First-principles data

crystal & symmetry & case & functional & remark & defect formation enthalpy ΔH$_{f}$ [eV] \\
\hline
VGe$_{3}$ & Pm$\bar{3}$n & neutral vacancy on the vanadium sublattice (v$_{\mathrm{V}}$), 32-atom supercell, Ge-rich conditions & DFT-PBE & doubtful: it includes the strain energy of another functional's geometry & 1.72 \\